Computed values

- InSH (space group Pm), +2% uniaxial strain along [001], other dimensions held: LDA calculated minimum direct band gap 1.371 eV